RuPt$_3$ [#47]
functional: DFT-LDA
remark: doubtful
mean Fermi velocity ⟨v$_F$⟩: 3.516 10⁵ m/s

InSb [#11]
functional: BEEF-vdW
mean Fermi velocity ⟨v$_F$⟩: 9.049 10⁵ m/s

V$_2$WRh [#123]
functional: DFT (PBEsol)
remark: doubtful
mean Fermi velocity ⟨v$_F$⟩: 2.505 10⁵ m/s

MoGeO$_2$ [#166], -3% uniaxial strain along [11-20], other dimensions held
functional: WC
mean Fermi velocity ⟨v$_F$⟩: 6.305 10⁵ m/s